native oxide of Co metal (wurtzite CoO(0001) model, 5.7 bridging OH groups per nm²), reaction Ru(tmm)(CO)3 → C7H5O3Ru* + H* (by C-H scission, and then H2O leaves to the gas; Ru(tmm)(CO)3 = tricarbonyl(trimethylenemethane)ruthenium) at a full inhibitor layer of butylphosphonic acid (bound by BuPO3H2 → PC4H10O3* + H*; 2.8 per nm²), A = 1.40 nm², P = 10 Pa by transition-state theory on r2SCAN+rVV10 (remark: not checked against measurements; from a constrained structure, not a true saddle; the highest top is that of the by-product's leaving; with estimated vibrations) => log10 of the forward prefactor in s⁻¹ at 250 °C, with the adsorbed state as the initial state 12.9, base-10 logarithm of the unimolecular rate constant from the adsorbed state in s⁻¹ at 250 °C -18.1
non-crystalline Al<sub>2</sub>O<sub>3</sub> with 7.2 surface OH groups per square nanometer, reaction Ru(cymene)(chd) → Ru(cymene)* + chd (Ru(cymene)(chd) = (1,3-cyclohexadiene)(p-cymene)ruthenium), A = 1.11 nm², P = 10 Pa by transition-state theory on r2SCAN+rVV10 (remark: this method missed its lab check on sticking probabilities; a lower path may exist; crowded by its periodic images; includes a surface proton's move; one patch of a glass that a learned potential made; the products lie above the transition state; the saddle may be that of another motion; the slab has a lower form) => log10 of the forward prefactor in s⁻¹ at 250 °C, with the adsorbed state as the initial state 12.1, base-10 logarithm of the unimolecular rate constant from the adsorbed state in s⁻¹ at 250 °C -1.5